At the ωB97X-D3(BJ) level, gaseous NClBr2⁻ (doublet, anion of: dibromochloroamine) shows a N-Cl distance of 1.720 Å, a shortest N-Br distance (center to ligand) of 1.889 Å, a longest N-Br distance (center to ligand) of 2.671 Å, a Br-N-Br angle of 103 degrees, a smallest Br-N-Cl angle of 104 degrees and a largest Br-N-Cl angle of 108 degrees.